| Formula | Space group | Method | Result |
|---|---|---|---|
| FeCu$_3$Zn$_4$ | P4/mmm, no. 123 | r²SCAN | distance between the nearest copper and zinc atoms 2.57 Å; distance between the nearest iron and zinc atoms 2.63 Å |
| Li2Sn2S3 | C2/m | r²SCAN shifted to the HSE06 gap | computed onset–gap separation (E$_{onset}$ − E$_{gap}$) 0.66 eV; photon energy at which the direct absorption coefficient reaches 10 μm⁻¹ 2.33 eV; direct-transition absorption coefficient α(589 nm) 3.5 per μm; ideal solar cell efficiency for a 0.5 μm thick absorber with direct absorption only 15.9 % |
| C10H18O7 | P21 | r²SCAN+rVV10 | mean atoms-in-molecules (AIM) charge on C 0.56 e; mean atoms-in-molecules (AIM) charge on H 0.15 e; mean atoms-in-molecules (AIM) charge on O -1.17 e |
| Mg$_2$Al$_3$Sn | R$\bar{3}$m, no. 166 | r²SCAN | closest Al–Al contact distance 2.66 Å; distance between the nearest aluminum and tin atoms 2.94 Å; distance between the nearest magnesium and aluminum atoms 3.12 Å |
| Ca$_2$IrPtZn | Imm2, no. 44 | r²SCAN | wavelength of the reflectance dip 420 nm; minimum reflectance of the dip 40 % |
| Hf$_3$Rh$_2$Pd$_2$ | C2/m, no. 12 | r²SCAN | reflectance at a wavelength of 450 nm 46 %; reflectance at a wavelength of 550 nm 47 %; reflectance at a wavelength of 633 nm 48 %; reflectance at a wavelength of 650 nm 48 % |
| CaSn$_2$O$_3$ | Pnma, no. 62 | HSE | computed VBM–CBM gap 2.11 eV |
| RbNaTiO$_3$ | C2/c, no. 15 | r²SCAN shifted to the HSE06 gap | photon energy at which the direct absorption coefficient reaches 1 μm⁻¹ 5.39 eV; computed onset–gap separation (E$_{onset}$ − E$_{gap}$) 0.07 eV; photon energy at which the direct absorption coefficient reaches 10 μm⁻¹ 5.55 eV; direct-transition absorption coefficient α(589 nm) 0.00 per μm; ideal solar cell efficiency for a 0.5 μm thick absorber with direct absorption only 0.0 % |